Simulation summary

## In$_2$Ga$_3$AlAsP$_5$ in P1
rSCAN results
remark: doubtful: it includes the strain energy of another functional's geometry
ΔE$_{mix}$ vs. C2 In$_2$Ga$_3$AlAs$_6$ and C2 In$_2$Ga$_3$AlP$_6$: 3.598 meV per atom

## In$_2$Ga$_3$AlAs$_3$P$_3$ in P1
PBE+D3 results
remark: doubtful: it includes the strain energy of another functional's geometry
ΔE$_{mix}$ vs. C2 In$_2$Ga$_3$AlAs$_6$ and C2 In$_2$Ga$_3$AlP$_6$: 3.838 meV per atom